First-principles data

Formula & Case & Method & Remark & Result \\
\hline
the aqueous cleavage of the Si-N bond of Si(NH2)3-NH2 (a cluster model of silicon nitride) by H3PO4 with H3O⁺ & 3 further explicit waters, etchant at 1 mol/L, its parts already together, associative path & ωB97M-V/SMD//B3LYP-D4 & this method missed its lab check & Gibbs energy of the reactant complex relative to the separated reactants (25 °C) -45.2 kJ/mol; Gibbs energy of the first intermediate relative to the separated reactants (adduct, 25 °C) -61.0 kJ/mol; Gibbs energy of the second intermediate relative to the separated reactants (adduct, 25 °C) -64.8 kJ/mol; Gibbs energy of the second transition state relative to the separated reactants (4 H transfers, 25 °C) -41.8 kJ/mol \\
the aqueous oxidation of the Si-B bond of SiH2(OH)-BH3⁻ (a cluster model of boron-doped silicon) by ClO⁻ & 3 further explicit waters, etchant at 1 mol/L, one-step oxidation & LC-ωPBE-D3(BJ)/SMD//B3LYP-D4 & this method missed its lab check; continuum solvation is poor at so high a charge & Gibbs energy of the reactant complex relative to the separated reactants (25 °C) 34.8 kJ/mol; Gibbs energy of the transition state relative to the separated reactants (Si-O forms, B-O forms, Si-B breaks and O-Cl breaks, 25 °C) 100.7 kJ/mol; Gibbs energy of the product complex relative to the separated reactants (25 °C) -431.6 kJ/mol \\
aqueous SiF3-OSiH3 + OH⁻ reaction (Si–O cleavage, SiO2 cluster model) & +1 explicit H2O, [etchant] = 1 M, associative route & r2SCAN-D4/SMD//B3LYP-D4 & this method missed its lab check; with so few waters the separated reactants lie too high, so the etchant seems too reactive & Gibbs energy of the reactant complex relative to the separated reactants (25 °C) 25.3 kJ/mol; Gibbs energy of the intermediate relative to the separated reactants (adduct, 25 °C) -108.3 kJ/mol; Gibbs energy of the second transition state relative to the separated reactants (Si-O breaks and H transfer, 25 °C) -31.1 kJ/mol; Gibbs energy of the product complex relative to the separated reactants (25 °C) -98.6 kJ/mol \\
the aqueous cleavage of the Si-O bond of SiF3-OSi(NH2)3 (a cluster model of silicon oxynitride) by H3PO4 & 3 further explicit waters, etchant at 1 mol/L, associative path & r2SCAN-D4/SMD//B3LYP-D4 & this method missed its lab check & Gibbs energy of the reactant complex relative to the separated reactants (25 °C) -12.2 kJ/mol; Gibbs energy of the first intermediate relative to the separated reactants (adduct, 25 °C) -31.1 kJ/mol; Gibbs energy of the second transition state relative to the separated reactants (Si-O forms, 25 °C) -10.6 kJ/mol; Gibbs energy of the second intermediate relative to the separated reactants (adduct, 25 °C) -38.9 kJ/mol; Gibbs energy of the third transition state relative to the separated reactants (2 H transfers, 25 °C) -37.5 kJ/mol; Gibbs energy of the third intermediate relative to the separated reactants (adduct, 25 °C) -41.7 kJ/mol \\